Calculated properties

r2SCAN+D3(BJ) gives C6Br6 (P21/c) a mean distance from the Br site to its first shell of neighbours of 1.881 Å.